First-principles data

Compound, Symmetry, Functional, Softest optical mode frequency at q = 0 (negative if unstable) [1/cm]
GeSeTe, Pmm2, rVV10, 22.68
tetragonal Bi2SnZn, "I-42d, #122", PET-OMat-S (machine-learned potential), 33.78
trigonal PtMnBaO6, "P312, #149", CHGNet 0.3.0 (machine-learned potential), 63.23
cubic PdIrHfSc, "F-43m, #216", GGA-PBEsol, 92.06
rhombohedral NiPt2Si4, "R-3m, #166", SevenNet-0 (machine-learned potential), -34.92
tetragonal PtTa, "P4/nmm, #129", GGA-PBEsol, 114.3
tetragonal In4AgLa5, "P4/mmm, #123", GGA-PBEsol, 33.17
rhombohedral NiCo2Ta, "R-3m, #166", MACE-MPA-0 (machine-learned potential), 90.94
Sn3Ge5C2, Imm2, PET-OMAD-S (machine-learned potential), 29.54
Ti3Ga2N, P4132, PET-MAD-S 1.6 (machine-learned potential), 97.08
TaRh2Ga, P4/mmm, GGA-PBEsol, 124.0
orthorhombic AlMnSi, "Pnma, #62", PET-OMat-S (machine-learned potential), 168.8
hexagonal VZr2C, "P63/mmc, #194", GGA-PBEsol, 39.43
monoclinic BiAs3Se6, "P21/m, #11", PET-MAD-S 1.6 (machine-learned potential), 19.14
LaRu2GeP, I4mm, PET-OMat-S (machine-learned potential), 105.7
tetragonal RhCa2N2, "I4/mmm, #139", optB88-vdW, 172.8
LaZnGa3, P21/m, PET-OMat-S (machine-learned potential), 50.45
wolframite-type magnesium molybdate, -, GGA-PBEsol, 109.7
rhombohedral ZnHf2C, "R-3m, #166", PET-MAD-S 1.6 (machine-learned potential), 103.2
tetragonal Pd2Nb5, "I4/mmm, #139", PET-OMat-S (machine-learned potential), 60.17
monoclinic W5V2, "C2/m, #12", GGA-PBEsol, 117.1
In2BSb3, I-4m2, GGA-PBEsol, 30.37
trigonal CoMgK2H6, "P-3m1, #164", PET-OMat-S (machine-learned potential), 91.39
Hf2NiCu3Al2, P3m1, GGA-PBEsol, 102.7